Simulation summary

[LDA] Ge3C (Cm, monoclinic), Sb atom occupying a Ge lattice site (site 1 of 12), 1 in 36 (remark: doubtful: it includes the strain energy of another functional's geometry): ΔE_sub = 0.93 eV
[PET-MAD-S 1.6 (machine-learned potential)] AlAu4 (R-3m, rhombohedral), Ga atom occupying an Al lattice site, 1 in 7: ΔE_sub = 0.56 eV